compound; space group; theory; result; measured
orthorhombic lithium fluoroborate; Cmcm, orthorhombic; HSE06 hybrid DFT; calculated E_g (direct) 11.40 eV; -
orthorhombic vanadium(IV) oxide; Pca21, orthorhombic; r²SCAN+U; calculated E_g (direct) 0.71 eV; -
tetragonal LiLuMo2O8; I-4, tetragonal; r²SCANh; "calculated E_g (direct) 4.28 eV; D_calc 5.92 g/cm³; decomposition energy ΔE_d (compound minus competing phases) 5 meV atom⁻¹"; LiLuMo2O8 (scheelite-type, I41/a): band gap = 3.58 eV
Cs2AgBi; Cmme; HSEsol; "calculated E_g (direct) 1.35 eV; D_calc 5.52 g/cm³; decomposition energy ΔE_d (compound minus competing phases) 52 meV atom⁻¹"; -